DFT results

MgTiS3 [Cm] by MACE-MPA-0 (machine-learned potential) → min. optical phonon freq. at Γ (imag. as negative) -32.41 1/cm